## hydroxylated (101) surface of α-cristobalite SiO2, 4.9 OH nm⁻², all single silanols, reaction O-H* + NiCp2 → O-Ni(C5H5)* + CpH (first ligand exchange), A = 1.63 nm² per surface cell
r²SCAN+rVV10 results
remark: this method missed its lab check on barriers
E_a (relative to the adsorbed state): 1.01 eV
energy of the transition state above the separated reactants: 0.34 eV
E_a,rev (from adsorbed products): 0.55 eV
overall barrier height, largest energy difference between any state and a later, higher one, counting desorption: 1.29 eV

## a-In-Zn-O (cation ratio In:Zn = 1:1), Zn atom (bonded to 4 O at 1.92 to 2.11 Å), melt-quench model no. 1, without defects
HSE06 on r²SCAN geometries results
remark: such values missed their lab check; a learned potential made the glass
⁶⁷Zn NMR quadrupolar coupling parameter C_Q: 24.6 MHz

## bilayer of WSSe (S-W-Se from the bottom) sliding from AbA BaB to AbA CbC stacking, stacking notation starts at the bottom, capitals mark anions
rev-vdW-DF2 results
remark: not checked against measurements; sensitive to the choice of valence shells
interlayer binding energy for AbA BaB stacking: 22.88 meV Å⁻²
barrier to interlayer sliding (initial stacking AbA BaB): 26.59 meV per unit cell
interlayer sliding barrier per unit area starting from the AbA BaB configuration: 2.936 meV Å⁻²
activation barrier E_a along the sliding path from AbA CbC stacking: 4.02 meV per unit cell
maximum shear stress along the interlayer sliding path out of AbA BaB: 622 MPa

## hydroxylated (111) facet of bixbyite-structured In2O3 with 3.4 bridged OH groups/nm², band of the rock of CH3 bonded to Si (mixed with the antisymmetric Si-C stretch of CH3 bonded to Si; the 3rd highest in wavenumber of 3 such; 3 modes per cell) at the reacting site after the step O-H* + SiMe3(NMe2) → O-SiMe3* + HNMe2, in-plane cell area of 1.8 nm²
rev-vdW-DF2 results
remark: such values missed their lab check in r2SCAN+rVV10; the product may have lower forms
intensity-weighted mean harmonic frequency: 660 cm⁻¹